{"compound": "gaseous SbBr3", "system": "name: antimony tribromide", "method": "binary-encounter-Bethe (BEB) theory on Hartree-Fock orbitals with an ωB97M-V threshold", "remark": "not checked against measurements", "⟨σ_ion v⟩ for Maxwellian electrons at kT_e = 2 eV [m³/s]": 4.6e-16, "⟨σ_ion v⟩ for Maxwellian electrons at kT_e = 3 eV [m³/s]": 4e-15, "⟨σ_ion v⟩ for Maxwellian electrons at kT_e = 5 eV [m³/s]": 2.6e-14, "⟨σ_ion v⟩ for Maxwellian electrons at kT_e = 10 eV [m³/s]": 1.3e-13}
{"compound": "gaseous SiEt(NMe2)3", "system": "name: tris(dimethylamino)(ethyl)silane", "method": "binary-encounter-Bethe (BEB) theory on Hartree-Fock orbitals with an ωB97M-V threshold", "remark": "not checked against measurements", "⟨σ_ion v⟩ for Maxwellian electrons at kT_e = 2 eV [m³/s]": 9e-16, "⟨σ_ion v⟩ for Maxwellian electrons at kT_e = 3 eV [m³/s]": 6.2e-15, "⟨σ_ion v⟩ for Maxwellian electrons at kT_e = 5 eV [m³/s]": 3.9e-14, "⟨σ_ion v⟩ for Maxwellian electrons at kT_e = 10 eV [m³/s]": 2.1e-13}
{"compound": "gaseous RhHCl", "system": "name: chlorohydridorhodium", "method": "binary-encounter-Bethe (BEB) theory on Hartree-Fock orbitals with an ωB97M-V threshold", "remark": "not checked against measurements; Hartree-Fock's electronic state may differ from DFT's", "⟨σ_ion v⟩ for Maxwellian electrons at kT_e = 2 eV [m³/s]": 3e-16, "⟨σ_ion v⟩ for Maxwellian electrons at kT_e = 3 eV [m³/s]": 2.4e-15, "⟨σ_ion v⟩ for Maxwellian electrons at kT_e = 5 eV [m³/s]": 1.5e-14, "⟨σ_ion v⟩ for Maxwellian electrons at kT_e = 10 eV [m³/s]": 7e-14}
{"compound": "gaseous Ta(NEt2)", "system": "name: (diethylamido)tantalum", "method": "binary-encounter-Bethe (BEB) theory on Hartree-Fock orbitals with an ωB97M-V threshold", "remark": "not checked against measurements; its ionization threshold is unsure; Hartree-Fock's electronic state may differ from DFT's", "⟨σ_ion v⟩ for Maxwellian electrons at kT_e = 2 eV [m³/s]": 2e-15, "⟨σ_ion v⟩ for Maxwellian electrons at kT_e = 3 eV [m³/s]": 9.5e-15, "⟨σ_ion v⟩ for Maxwellian electrons at kT_e = 5 eV [m³/s]": 4.1e-14, "⟨σ_ion v⟩ for Maxwellian electrons at kT_e = 10 eV [m³/s]": 1.6e-13}
{"compound": "gaseous [ZnF2]2", "system": "name: zinc difluoride dimer", "method": "binary-encounter-Bethe (BEB) theory on Hartree-Fock orbitals with an ωB97M-V threshold", "remark": "not checked against measurements; its ionization threshold is unsure", "⟨σ_ion v⟩ for Maxwellian electrons at kT_e = 2 eV [m³/s]": 2.9e-17, "⟨σ_ion v⟩ for Maxwellian electrons at kT_e = 3 eV [m³/s]": 4.2e-16, "⟨σ_ion v⟩ for Maxwellian electrons at kT_e = 5 eV [m³/s]": 4.4e-15, "⟨σ_ion v⟩ for Maxwellian electrons at kT_e = 10 eV [m³/s]": 3.5e-14}
{"compound": "gaseous [AlI3]2", "system": "name: aluminium triiodide dimer", "method": "binary-encounter-Bethe (BEB) theory on Hartree-Fock orbitals with an ωB97M-V threshold", "remark": "not checked against measurements", "⟨σ_ion v⟩ for Maxwellian electrons at kT_e = 2 eV [m³/s]": 1.5e-15, "⟨σ_ion v⟩ for Maxwellian electrons at kT_e = 3 eV [m³/s]": 1.2e-14, "⟨σ_ion v⟩ for Maxwellian electrons at kT_e = 5 eV [m³/s]": 6.8e-14, "⟨σ_ion v⟩ for Maxwellian electrons at kT_e = 10 eV [m³/s]": 3e-13}
{"compound": "gaseous ZnEt(NHtBu)", "system": "name: (tert-butylamido)(ethyl)zinc", "method": "binary-encounter-Bethe (BEB) theory on Hartree-Fock orbitals with an ωB97M-V threshold", "remark": "not checked against measurements", "⟨σ_ion v⟩ for Maxwellian electrons at kT_e = 2 eV [m³/s]": 6.5e-16, "⟨σ_ion v⟩ for Maxwellian electrons at kT_e = 3 eV [m³/s]": 4.5e-15, "⟨σ_ion v⟩ for Maxwellian electrons at kT_e = 5 eV [m³/s]": 2.7e-14, "⟨σ_ion v⟩ for Maxwellian electrons at kT_e = 10 eV [m³/s]": 1.4e-13}
{"compound": "gaseous ZnClBr", "system": "name: bromochlorozinc", "method": "binary-encounter-Bethe (BEB) theory on Hartree-Fock orbitals with an ωB97M-V threshold", "remark": "not checked against measurements", "⟨σ_ion v⟩ for Maxwellian electrons at kT_e = 2 eV [m³/s]": 2.2e-16, "⟨σ_ion v⟩ for Maxwellian electrons at kT_e = 3 eV [m³/s]": 2e-15, "⟨σ_ion v⟩ for Maxwellian electrons at kT_e = 5 eV [m³/s]": 1.4e-14, "⟨σ_ion v⟩ for Maxwellian electrons at kT_e = 10 eV [m³/s]": 7.1e-14}
{"compound": "gaseous B2Cl4", "system": "name: diboron tetrachloride", "method": "binary-encounter-Bethe (BEB) theory on Hartree-Fock orbitals with an ωB97M-V threshold", "remark": "not checked against measurements", "⟨σ_ion v⟩ for Maxwellian electrons at kT_e = 2 eV [m³/s]": 1.9e-16, "⟨σ_ion v⟩ for Maxwellian electrons at kT_e = 3 eV [m³/s]": 2.1e-15, "⟨σ_ion v⟩ for Maxwellian electrons at kT_e = 5 eV [m³/s]": 1.6e-14, "⟨σ_ion v⟩ for Maxwellian electrons at kT_e = 10 eV [m³/s]": 9.6e-14}
{"compound": "gaseous SiMe2(vinyl)", "system": "name: dimethyl(vinyl)silicon", "method": "binary-encounter-Bethe (BEB) theory on Hartree-Fock orbitals with an ωB97M-V threshold", "remark": "not checked against measurements", "⟨σ_ion v⟩ for Maxwellian electrons at kT_e = 2 eV [m³/s]": 8.4e-16, "⟨σ_ion v⟩ for Maxwellian electrons at kT_e = 3 eV [m³/s]": 4.5e-15, "⟨σ_ion v⟩ for Maxwellian electrons at kT_e = 5 eV [m³/s]": 2.3e-14, "⟨σ_ion v⟩ for Maxwellian electrons at kT_e = 10 eV [m³/s]": 1.1e-13}
{"compound": "gaseous InH(OtBu)", "system": "name: (tert-butoxo)hydridoindium", "method": "binary-encounter-Bethe (BEB) theory on Hartree-Fock orbitals with an ωB97M-V threshold", "remark": "not checked against measurements", "⟨σ_ion v⟩ for Maxwellian electrons at kT_e = 2 eV [m³/s]": 5.1e-16, "⟨σ_ion v⟩ for Maxwellian electrons at kT_e = 3 eV [m³/s]": 3.5e-15, "⟨σ_ion v⟩ for Maxwellian electrons at kT_e = 5 eV [m³/s]": 2.1e-14, "⟨σ_ion v⟩ for Maxwellian electrons at kT_e = 10 eV [m³/s]": 1.1e-13}
{"compound": "gaseous PH2(OH)", "system": "name: hydroxyphosphine", "method": "binary-encounter-Bethe (BEB) theory on Hartree-Fock orbitals with an ωB97M-V threshold", "remark": "not checked against measurements", "⟨σ_ion v⟩ for Maxwellian electrons at kT_e = 2 eV [m³/s]": 1.6e-16, "⟨σ_ion v⟩ for Maxwellian electrons at kT_e = 3 eV [m³/s]": 1.3e-15, "⟨σ_ion v⟩ for Maxwellian electrons at kT_e = 5 eV [m³/s]": 7.9e-15, "⟨σ_ion v⟩ for Maxwellian electrons at kT_e = 10 eV [m³/s]": 4e-14}
{"compound": "gaseous W(NH2)2", "system": "name: diamidotungsten", "method": "binary-encounter-Bethe (BEB) theory on Hartree-Fock orbitals with an ωB97M-V threshold", "remark": "not checked against measurements; Hartree-Fock's electronic state may differ from DFT's; a ground state's spin is unsure", "⟨σ_ion v⟩ for Maxwellian electrons at kT_e = 2 eV [m³/s]": 7.4e-16, "⟨σ_ion v⟩ for Maxwellian electrons at kT_e = 3 eV [m³/s]": 4.3e-15, "⟨σ_ion v⟩ for Maxwellian electrons at kT_e = 5 eV [m³/s]": 2.2e-14, "⟨σ_ion v⟩ for Maxwellian electrons at kT_e = 10 eV [m³/s]": 9.2e-14}
{"compound": "gaseous Ir(acac)(chd)", "system": "name: (acetylacetonato)(1,3-cyclohexadiene)iridium", "method": "binary-encounter-Bethe (BEB) theory on Hartree-Fock orbitals with an ωB97M-V threshold", "remark": "not checked against measurements; Hartree-Fock's electronic state may differ from DFT's", "⟨σ_ion v⟩ for Maxwellian electrons at kT_e = 2 eV [m³/s]": 1.5e-15, "⟨σ_ion v⟩ for Maxwellian electrons at kT_e = 3 eV [m³/s]": 9.1e-15, "⟨σ_ion v⟩ for Maxwellian electrons at kT_e = 5 eV [m³/s]": 5e-14, "⟨σ_ion v⟩ for Maxwellian electrons at kT_e = 10 eV [m³/s]": 2.4e-13}
{"compound": "gaseous SeOF", "system": "name: fluorooxoselenium", "method": "binary-encounter-Bethe (BEB) theory on Hartree-Fock orbitals with an ωB97M-V threshold", "remark": "not checked against measurements", "⟨σ_ion v⟩ for Maxwellian electrons at kT_e = 2 eV [m³/s]": 7.7e-17, "⟨σ_ion v⟩ for Maxwellian electrons at kT_e = 3 eV [m³/s]": 6.8e-16, "⟨σ_ion v⟩ for Maxwellian electrons at kT_e = 5 eV [m³/s]": 4.9e-15, "⟨σ_ion v⟩ for Maxwellian electrons at kT_e = 10 eV [m³/s]": 2.9e-14}
{"compound": "gaseous [ZnBr2]2", "system": "name: zinc dibromide dimer", "method": "binary-encounter-Bethe (BEB) theory on Hartree-Fock orbitals with an ωB97M-V threshold", "remark": "not checked against measurements", "⟨σ_ion v⟩ for Maxwellian electrons at kT_e = 2 eV [m³/s]": 4.6e-16, "⟨σ_ion v⟩ for Maxwellian electrons at kT_e = 3 eV [m³/s]": 4.2e-15, "⟨σ_ion v⟩ for Maxwellian electrons at kT_e = 5 eV [m³/s]": 2.8e-14, "⟨σ_ion v⟩ for Maxwellian electrons at kT_e = 10 eV [m³/s]": 1.4e-13}
{"compound": "gaseous In(OEt)", "system": "name: ethoxoindium", "method": "binary-encounter-Bethe (BEB) theory on Hartree-Fock orbitals with an ωB97M-V threshold", "remark": "not checked against measurements", "⟨σ_ion v⟩ for Maxwellian electrons at kT_e = 2 eV [m³/s]": 4.4e-16, "⟨σ_ion v⟩ for Maxwellian electrons at kT_e = 3 eV [m³/s]": 2.9e-15, "⟨σ_ion v⟩ for Maxwellian electrons at kT_e = 5 eV [m³/s]": 1.6e-14, "⟨σ_ion v⟩ for Maxwellian electrons at kT_e = 10 eV [m³/s]": 7.9e-14}
{"compound": "gaseous SnF4(NH3)", "system": "name: amminetetrafluorotin", "method": "binary-encounter-Bethe (BEB) theory on Hartree-Fock orbitals with an ωB97M-V threshold", "remark": "not checked against measurements", "⟨σ_ion v⟩ for Maxwellian electrons at kT_e = 2 eV [m³/s]": 1.9e-17, "⟨σ_ion v⟩ for Maxwellian electrons at kT_e = 3 eV [m³/s]": 3.4e-16, "⟨σ_ion v⟩ for Maxwellian electrons at kT_e = 5 eV [m³/s]": 4.2e-15, "⟨σ_ion v⟩ for Maxwellian electrons at kT_e = 10 eV [m³/s]": 3.6e-14}
{"compound": "gaseous FeF2(CO)", "system": "name: carbonyldifluoroiron", "method": "binary-encounter-Bethe (BEB) theory on Hartree-Fock orbitals with an ωB97M-V threshold", "remark": "not checked against measurements; Hartree-Fock's electronic state may differ from DFT's", "⟨σ_ion v⟩ for Maxwellian electrons at kT_e = 2 eV [m³/s]": 2.9e-17, "⟨σ_ion v⟩ for Maxwellian electrons at kT_e = 3 eV [m³/s]": 3.7e-16, "⟨σ_ion v⟩ for Maxwellian electrons at kT_e = 5 eV [m³/s]": 3.8e-15, "⟨σ_ion v⟩ for Maxwellian electrons at kT_e = 10 eV [m³/s]": 3e-14}
{"compound": "gaseous IrCp(NH3)", "system": "name: ammine(cyclopentadienyl)iridium", "method": "binary-encounter-Bethe (BEB) theory on Hartree-Fock orbitals with an ωB97M-V threshold", "remark": "not checked against measurements; Hartree-Fock's electronic state may differ from DFT's", "⟨σ_ion v⟩ for Maxwellian electrons at kT_e = 2 eV [m³/s]": 3.1e-15, "⟨σ_ion v⟩ for Maxwellian electrons at kT_e = 3 eV [m³/s]": 1.3e-14, "⟨σ_ion v⟩ for Maxwellian electrons at kT_e = 5 eV [m³/s]": 5.2e-14, "⟨σ_ion v⟩ for Maxwellian electrons at kT_e = 10 eV [m³/s]": 2e-13}
{"compound": "gaseous OsH", "system": "name: osmium monohydride", "method": "binary-encounter-Bethe (BEB) theory on Hartree-Fock orbitals with an ωB97M-V threshold", "remark": "not checked against measurements; Hartree-Fock's electronic state may differ from DFT's", "⟨σ_ion v⟩ for Maxwellian electrons at kT_e = 2 eV [m³/s]": 4.3e-16, "⟨σ_ion v⟩ for Maxwellian electrons at kT_e = 3 eV [m³/s]": 2.7e-15, "⟨σ_ion v⟩ for Maxwellian electrons at kT_e = 5 eV [m³/s]": 1.4e-14, "⟨σ_ion v⟩ for Maxwellian electrons at kT_e = 10 eV [m³/s]": 5.8e-14}
{"compound": "gaseous Ti(OtBu)", "system": "name: (tert-butoxo)titanium", "method": "binary-encounter-Bethe (BEB) theory on Hartree-Fock orbitals with an ωB97M-V threshold", "remark": "not checked against measurements; Hartree-Fock's electronic state may differ from DFT's; a ground state's spin is unsure", "⟨σ_ion v⟩ for Maxwellian electrons at kT_e = 2 eV [m³/s]": 2.2e-15, "⟨σ_ion v⟩ for Maxwellian electrons at kT_e = 3 eV [m³/s]": 8.9e-15, "⟨σ_ion v⟩ for Maxwellian electrons at kT_e = 5 eV [m³/s]": 3.5e-14, "⟨σ_ion v⟩ for Maxwellian electrons at kT_e = 10 eV [m³/s]": 1.3e-13}
{"compound": "gaseous Te(NMe2)(OH)", "system": "name: (dimethylamido)(hydroxo)tellurium", "method": "binary-encounter-Bethe (BEB) theory on Hartree-Fock orbitals with an ωB97M-V threshold", "remark": "not checked against measurements", "⟨σ_ion v⟩ for Maxwellian electrons at kT_e = 2 eV [m³/s]": 7.1e-16, "⟨σ_ion v⟩ for Maxwellian electrons at kT_e = 3 eV [m³/s]": 4.3e-15, "⟨σ_ion v⟩ for Maxwellian electrons at kT_e = 5 eV [m³/s]": 2.3e-14, "⟨σ_ion v⟩ for Maxwellian electrons at kT_e = 10 eV [m³/s]": 1e-13}
{"compound": "gaseous SiMe3Br", "system": "name: bromotrimethylsilane", "method": "binary-encounter-Bethe (BEB) theory on Hartree-Fock orbitals with an ωB97M-V threshold", "remark": "not checked against measurements", "⟨σ_ion v⟩ for Maxwellian electrons at kT_e = 2 eV [m³/s]": 3.9e-16, "⟨σ_ion v⟩ for Maxwellian electrons at kT_e = 3 eV [m³/s]": 3.3e-15, "⟨σ_ion v⟩ for Maxwellian electrons at kT_e = 5 eV [m³/s]": 2.2e-14, "⟨σ_ion v⟩ for Maxwellian electrons at kT_e = 10 eV [m³/s]": 1.1e-13}
{"compound": "gaseous NbBr4", "system": "name: niobium tetrabromide", "method": "binary-encounter-Bethe (BEB) theory on Hartree-Fock orbitals with an ωB97M-V threshold", "remark": "not checked against measurements; its ionization threshold is unsure; Hartree-Fock's electronic state may differ from DFT's", "⟨σ_ion v⟩ for Maxwellian electrons at kT_e = 2 eV [m³/s]": 5.4e-16, "⟨σ_ion v⟩ for Maxwellian electrons at kT_e = 3 eV [m³/s]": 4.4e-15, "⟨σ_ion v⟩ for Maxwellian electrons at kT_e = 5 eV [m³/s]": 2.9e-14, "⟨σ_ion v⟩ for Maxwellian electrons at kT_e = 10 eV [m³/s]": 1.4e-13}
{"compound": "gaseous In(O)Me", "system": "name: methyloxoindium", "method": "binary-encounter-Bethe (BEB) theory on Hartree-Fock orbitals with an ωB97M-V threshold", "remark": "not checked against measurements", "⟨σ_ion v⟩ for Maxwellian electrons at kT_e = 2 eV [m³/s]": 4.7e-16, "⟨σ_ion v⟩ for Maxwellian electrons at kT_e = 3 eV [m³/s]": 2.9e-15, "⟨σ_ion v⟩ for Maxwellian electrons at kT_e = 5 eV [m³/s]": 1.5e-14, "⟨σ_ion v⟩ for Maxwellian electrons at kT_e = 10 eV [m³/s]": 6.8e-14}
{"compound": "gaseous NMe2Pr", "system": "name: N,N-dimethylpropylamine", "method": "binary-encounter-Bethe (BEB) theory on Hartree-Fock orbitals with an ωB97M-V threshold", "remark": "not checked against measurements", "⟨σ_ion v⟩ for Maxwellian electrons at kT_e = 2 eV [m³/s]": 4e-16, "⟨σ_ion v⟩ for Maxwellian electrons at kT_e = 3 eV [m³/s]": 2.9e-15, "⟨σ_ion v⟩ for Maxwellian electrons at kT_e = 5 eV [m³/s]": 1.9e-14, "⟨σ_ion v⟩ for Maxwellian electrons at kT_e = 10 eV [m³/s]": 1e-13}
{"compound": "gaseous MoF5(SMe)", "system": "name: pentafluoro(methanethiolato)molybdenum", "method": "binary-encounter-Bethe (BEB) theory on Hartree-Fock orbitals with an ωB97M-V threshold", "remark": "not checked against measurements; Hartree-Fock's electronic state may differ from DFT's", "⟨σ_ion v⟩ for Maxwellian electrons at kT_e = 2 eV [m³/s]": 1.2e-16, "⟨σ_ion v⟩ for Maxwellian electrons at kT_e = 3 eV [m³/s]": 1.1e-15, "⟨σ_ion v⟩ for Maxwellian electrons at kT_e = 5 eV [m³/s]": 9.1e-15, "⟨σ_ion v⟩ for Maxwellian electrons at kT_e = 10 eV [m³/s]": 6.2e-14}
{"compound": "gaseous SOBr2", "system": "name: thionyl bromide", "method": "binary-encounter-Bethe (BEB) theory on Hartree-Fock orbitals with an ωB97M-V threshold", "remark": "not checked against measurements", "⟨σ_ion v⟩ for Maxwellian electrons at kT_e = 2 eV [m³/s]": 2.3e-16, "⟨σ_ion v⟩ for Maxwellian electrons at kT_e = 3 eV [m³/s]": 2.1e-15, "⟨σ_ion v⟩ for Maxwellian electrons at kT_e = 5 eV [m³/s]": 1.5e-14, "⟨σ_ion v⟩ for Maxwellian electrons at kT_e = 10 eV [m³/s]": 7.9e-14}
{"compound": "gaseous HfCp2Cl", "system": "name: chlorobis(cyclopentadienyl)hafnium", "method": "binary-encounter-Bethe (BEB) theory on Hartree-Fock orbitals with an ωB97M-V threshold", "remark": "not checked against measurements; Hartree-Fock's electronic state may differ from DFT's", "⟨σ_ion v⟩ for Maxwellian electrons at kT_e = 2 eV [m³/s]": 2e-15, "⟨σ_ion v⟩ for Maxwellian electrons at kT_e = 3 eV [m³/s]": 1e-14, "⟨σ_ion v⟩ for Maxwellian electrons at kT_e = 5 eV [m³/s]": 5e-14, "⟨σ_ion v⟩ for Maxwellian electrons at kT_e = 10 eV [m³/s]": 2.2e-13}
{"compound": "gaseous Si(SiMe3)F2", "system": "name: difluoro(trimethylsilyl)silicon", "method": "binary-encounter-Bethe (BEB) theory on Hartree-Fock orbitals with an ωB97M-V threshold", "remark": "not checked against measurements", "⟨σ_ion v⟩ for Maxwellian electrons at kT_e = 2 eV [m³/s]": 4.9e-16, "⟨σ_ion v⟩ for Maxwellian electrons at kT_e = 3 eV [m³/s]": 3.1e-15, "⟨σ_ion v⟩ for Maxwellian electrons at kT_e = 5 eV [m³/s]": 1.9e-14, "⟨σ_ion v⟩ for Maxwellian electrons at kT_e = 10 eV [m³/s]": 1e-13}
{"compound": "gaseous Al(NH3)", "system": "name: amminealuminium", "method": "binary-encounter-Bethe (BEB) theory on Hartree-Fock orbitals with an ωB97M-V threshold", "remark": "not checked against measurements; a structure keeps a stray imaginary mode", "⟨σ_ion v⟩ for Maxwellian electrons at kT_e = 2 eV [m³/s]": 6.5e-15, "⟨σ_ion v⟩ for Maxwellian electrons at kT_e = 3 eV [m³/s]": 1.9e-14, "⟨σ_ion v⟩ for Maxwellian electrons at kT_e = 5 eV [m³/s]": 5.3e-14, "⟨σ_ion v⟩ for Maxwellian electrons at kT_e = 10 eV [m³/s]": 1.3e-13}